First-principles data

Cu (copper) in Fm-3m, no. 225, Ru impurity on the (111) surface, non-reconstructed (557) slab, (100)-type close-packed steps, terraces 12.4 Å across, Ru_ad in a terrace fcc site, line density 1/(7.6 Å) parallel to the step by GGA-PBEsol => magnetic moment on the Ru atom 2.0 Bohr magnetons